DFT results

## Ba4NP7Ti4 in No. 121
LDA results
remark: doubtful: it includes the strain energy of another functional's geometry
ΔHf: -1.2 eV per atom

## Br3GeIn in No. 148
optB88-vdW results
remark: doubtful: it includes the strain energy of another functional's geometry
ΔHf: -0.9 eV per atom